Calculated properties

At the r2SCAN level, Re substituting for Sn in RhSn2 in I4/mcm (1 in 16) shows a density of states within about 0.4 eV of the Fermi energy of 0.485 states/eV per atom.
According to PBEsol, AlPd3Ag5 in No. 44 has a formation energy from the elements of -0.2 eV atom⁻¹.